Simulation summary

At the r²SCAN on HSE06 geometries level, an Os$_{i}$ center in elemental silicon (Si) (charge +1, spin 1/2, about D2d symmetry, nucleus: Si with 4 Si at 2.35 to 2.36 Å, 4.53 Å from the atom with the most spin, mean of 4 alike) (remark: sensitive to the k-mesh; the isotropic part lacks core polarization) shows an isotropic ²⁹Si hyperfine parameter A$_{iso}$ of -24.4 MHz and a ²⁹Si anisotropic hyperfine parameter b (with A∥ = a + 2b) of -2.12 MHz.